Simulation summary

Task: estimate the DFT (PBE) result for Ga3Al2PAs4 (R3m).
Answer: hole mass (harmonic mean over directions) 0.135 m_e